rhombohedral C2SiTi (R3m) was studied in TASK, where its hole mass (harmonic mean over directions) equals 1.274 m_e.
Within GGA-PBEsol, rhombohedral As2Li4Sr (R-3m) is found to have a hole mass (harmonic mean over directions) of 0.339 m_e, a shear modulus (Hill average) of 33.88 GPa, a Young's modulus (Hill average) of 79.05 GPa, an elastic constant C11 of 97.09 GPa and an elastic constant C12 of 16.62 GPa.
rhombohedral AlBGa4N6 (R3) was studied in r2SCAN+D4, where its hole mass (harmonic mean over directions) equals 0.708 m_e.
Within GGA-PBEsol, YAlCO (R-3m) is found to have a hole mass (harmonic mean over directions) of 0.401 m_e, a shear modulus (Hill average) of 108.4 GPa, a Young's modulus (Hill average) of 266.1 GPa, an elastic constant C11 of 311.6 GPa and an elastic constant C12 of 76.89 GPa.
Within GGA-PBEsol, trigonal CaO2Zn (P3_121) (remark: doubtful) is found to have a hole mass (harmonic mean over directions) of 3.494 m_e.
Within GGA-PBEsol, tetragonal CaCu2Se4Si (I-42m) is found to have a hole mass (harmonic mean over directions) of 0.664 m_e, a shear modulus (Hill average) of 9.51 GPa, a Young's modulus (Hill average) of 27.01 GPa, an elastic constant C11 of 89.23 GPa and an elastic constant C12 of 67.94 GPa.
cubic HI3Rb4 (Pm-3m) was studied in GGA-PBEsol, where its hole mass (harmonic mean over directions) equals 5.316 m_e, its shear modulus (Hill average) equals 5.59 GPa, its Young's modulus (Hill average) equals 14.36 GPa, its highest zone-centre vibration of the computed cell equals 173.1 cm⁻¹, its Poisson's ratio (Hill average) equals 0.284 and its longitudinal speed of sound in a polycrystal equals 2.379 km/s.
Within r2SCAN+rVV10, Ca6S5Te (C2/m) is found to have a hole mass (harmonic mean over directions) of 0.525 m_e.
Within GGA-PBEsol, monoclinic Cu2MgO3SeSi (Cm) (remark: doubtful) is found to have a hole mass (harmonic mean over directions) of 0.836 m_e.
Within GGA-PBEsol, trigonal CN4Zr2 (P-3m1) is found to have a hole mass (harmonic mean over directions) of 2.417 m_e, a shear modulus (Hill average) of 33.19 GPa, a Young's modulus (Hill average) of 93.49 GPa, an elastic constant C11 of 229.9 GPa and an elastic constant C12 of 146.9 GPa.
Within mBJ, rhombohedral ordered Mg0.4Zn0.6O (R3m) is found to have a hole mass (harmonic mean over directions) of 1.422 m_e.
Within PBEsol+D3, orthorhombic Mg2STe2Zn (Imm2) is found to have a hole mass (harmonic mean over directions) of 0.381 m_e, a shear modulus (Hill average) of 12.95 GPa, a Young's modulus (Hill average) of 35.94 GPa, a Poisson's ratio (Hill average) of 0.387 and a longitudinal speed of sound in a polycrystal of 4.148 km/s.
tetragonal Cs4GaI5 (I4) was studied in r²SCAN (remark: doubtful), where its hole mass (harmonic mean over directions) equals 3.375 m_e.
Within r²SCAN, tetragonal AlCuMgTe4Zn (I-4) is found to have a hole mass (harmonic mean over directions) of 0.410 m_e, a highest zone-centre vibration of the computed cell of 300.5 cm⁻¹ and an energy of mixing from CuZn2AlTe4 and CuMg2AlTe4 in the I-42m structure of 3.001 meV/atom.
Within GGA-PBEsol, orthorhombic AuCsO (Cmcm) (remark: doubtful) is found to have a hole mass (harmonic mean over directions) of 1.849 m_e.
Within AM05, orthorhombic ordered Cd0.2Zn0.8S0.2Te0.8 (Imm2) is found to have a hole mass (harmonic mean over directions) of 0.191 m_e.